Calculated properties

At the r2SCAN level, an O atom (bonded to 2 In and 1 Zn; to 2 In, 1 Ga and 1 Zn without the defect; 3.70 Å from the defect) at interstitial H (charge +1; as a hydroxyl; nearest metals Ga at 2.6 Å, In at 2.6 Å, Zn at 2.6 Å, Zn at 2.9 Å and Ga at 3.2 Å) in am-InGaZnO4 (remark: such values missed their lab check; a learned potential made the glass; includes a lasting rearrangement of the glass) shows a quadrupole coupling C_Q of ¹⁷O of 3.24 MHz and a field-gradient asymmetry η of 0.65.